Calculated properties

Calculations on MgZr5Sb2 (P-4m2) with r²SCAN+rVV10 yield a compression modulus of 100 GPa. With r²SCAN+U, we obtain for Na₃SrFe₂(PO₄)₃ (C2/c, No. 15) a shear modulus μ of 40 GPa and a modulus of elasticity of 103 GPa. With strained cells' stresses (r²SCAN+rVV10), we obtain for magnesium mercury zinc telluride (MgHg₂ZnTe₄) (I-42m, No. 121) (temperature: 600, bands: hse06, carriers: holes, doping: 19) a longitudinal modulus CL as entered in AMSET of 64 GPa. Calculations on GaGeSbO₆ (P4₂nm, No. 102) (temperature: 300, bands: hse06, carriers: electrons, doping: 19) with r²SCAN's bands fitted to HSE06's (with spin-orbit coupling) yield a HSE06+SOC band gap of the bands used of 3.27 eV. Calculations on lithium magnesium aluminum phosphide (LiMgAlP₂) (I-4, No. 82) with DD-r²SCANH yield a calculated Eg of 2.57 eV. With r²SCAN+rVV10, we obtain for the (10-11) surface plane of cesium gold bromide (Cs₂Au₃Br) (P-3m1, No. 164) a surface energy of 0.46 J/m². Calculations on lanthanum bismuth technetium oxide (LaBiTc₂O₁₀) (P1, No. 1) (gap: HSE06, wavelength: 589, thickness: 500) with r²SCAN with spin-orbit coupling, by independent particles and with the shift to HSE06's gap yield a variation of the optical absorption onset with polarisation (SOC included) of 0.03 eV, an α_SOC(589 nm) of 0 per μm, a solar cell efficiency limit η_max at 500 nm absorber thickness including spin-orbit interaction of 2.6 %, an independent-particle electronic dielectric constant ε∞ with SOC of 4.90 and an Abbe number with SOC of 13.5. With r²SCAN+rVV10, we obtain for CuPt-ordered Ga2AsP (R3m) an atomic volume of 21.3 Å³ per atom.